MoNb5N6 (space group P-62m, no. 189) by GGA-PBEsol (remark: without LO-TO splitting) => highest Γ-point phonon frequency 651 cm^-1
cadmium metavanadate (space group C2/m, no. 12) by PBEsol+DMFT => largest persistent d-electron local moment in the paramagnet 0.000 μ_B, largest instantaneous d-shell magnetic moment 1.469 μ_B
Ga3AlN3As (space group P3m1) by r²SCAN => density of states within about 0.2 eV of the Fermi energy 0.109 states/eV per atom
Pt3Au (space group Cmmm) by LDA (remark: doubtful) => average v_F 3.812 10⁵ m/s